Calculated properties

HSE06 gives β-tin germanium a magnetic moment of 0.00 μB/atom.
r²SCAN+rVV10 gives CrInBr$_{3}$ in C2/c, No. 15 a magnetic moment of 0.00 μB/atom.